| Compound | Space group | System | Method | Remark | Result |
|---|---|---|---|---|---|
| intermetallic MnCoSn4 | I422 | (110) in-plane biaxial strain of +2.25% | PBE | doubtful | unit-cell edge length a 6.622 Å; c 5.494 Å; ρ 8.120 g/cc; mean distance to the closest neighbouring atom 2.805 Å; shortest Mn nearest-neighbour distance 2.747 Å; longest Mn bond length in the first coordination shell 2.861 Å |
| indium aluminum antimonide (In2AlSb3) | P3m1 | - | PBEsol | - | unit-cell edge length a 4.527 Å; c 11.06 Å; ρ 5.259 g/cc; mean distance to the closest neighbouring atom 2.739 Å |
| TaVNbCN2 | Amm2 | (010) in-plane biaxial strain of -3% | PBEsol | - | N(E) within ~0.4 eV of EF 0.336 states/eV per atom; total energy per atom referenced to zero strain 37.22 meV atom⁻¹; avg. in-plane stress (+ = tension) -18.73 GPa |
| Zr2CN | P4/mmm | - | r2SCAN | - | Debye temperature (elastic) 734.5 K |